Computed values

## Mg3VS4 (space group I4/mmm)
DFT-HSE06 results
theoretical lowest direct bandgap: 3.06 eV

## Ca1 O9 Pb1 Sr1 Zr3 (space group Pnma)
DFT-HSE06 results
theoretical lowest direct bandgap: 4.69 eV

## Ag1 In2 La3 Se8 (space group I-42d)
r²SCANh results
theoretical lowest direct bandgap: 2.82 eV
ρ: 5.83 g/cm³
signed distance to the hull of all other phases (positive above): 46 meV/atom

## H1 Na3 Te1 (space group Pnma)
DFT-HSE06 results
theoretical lowest direct bandgap: 3.26 eV